cassiterite (stannic oxide), vacancy–H defect pair (v_Sn–Hᵢ), minimum-energy configuration at every charge state | DFT-r2SCAN (remark: not checked against measurements) | relaxation volume (charge -3, Fermi level at the valence band top) 7.6 Å³ | relaxation volume (charge -3, Fermi level at the conduction band bottom) -18.1 Å³ | slope of the formation energy with tensile biaxial strain in the (001) plane (charge -3, Fermi level at the valence band top) -171 meV/% | slope of the formation energy with tensile strain under uniaxial stress along [100] (charge -3, Fermi level at the valence band top) -34 meV/%
m-hafnia, C–Li defect pair (C_O–Liᵢ), minimum-energy configuration at every charge state | DFT-r2SCAN (remark: not checked against measurements) | relaxation volume (charge -1, Fermi level at the valence band top) 10.7 Å³ | relaxation volume (charge -1, Fermi level at the conduction band bottom) 9.8 Å³ | slope of the formation energy with tensile biaxial strain in the (001) plane (charge -1, Fermi level at the valence band top) -155 meV/% | slope of the formation energy with tensile strain under uniaxial stress along [100] (charge -1, Fermi level at the valence band top) -140 meV/%